Computed values

[r²SCAN on r²SCAN+rVV10 geometries] clean (100) surface of copper, reacted XeF2 (split into Xe (on Cu) and 2 × F (on Cu)), adsorbed at an areal density of 0.99/nm² (remark: other products may be lower): work function Φ of the adsorbate/substrate system = 4.78 eV